| compound | system | functional | remark | Arrhenius activation energy of the reaction from the adsorbed state at 250 °C [eV] | log10(k/s⁻¹) from the adsorbed state at 250 °C | log10 of the reverse rate constant in s⁻¹ at 250 °C | Arrhenius desorption energy E$_{des}$ of the gaseous product, T = 250 °C [eV] | 250 °C desorption rate constant of the gaseous product, as log10(k/s⁻¹) | log10 of the site-normalised forward rate (s⁻¹) at 250 °C, reverse step neglected |
|---|---|---|---|---|---|---|---|---|---|
| amorphous SiO2 with 4.1 OH per nm² | reaction O-H* + Ru(EtCp)2 → O-Ru(EtCp)* + EtCpH (Ru(EtCp)2 = bis(ethylcyclopentadienyl)ruthenium) at a full inhibitor layer of 1,3-diisopropylimidazol-2-ylidene (bound by IiPr + H* → C9H17N2*; 0.7 per nm²), 1.45 nm² cell, gas at 10 Pa | transition-state theory on optB88-vdW//r2SCAN+rVV10 | not checked against measurements; one patch of a glass that a learned potential made; the slab has a lower form; with estimated vibrations | 1.60 | -2.1 | 6.0 | 1.81 | -1.9 | -6.1 |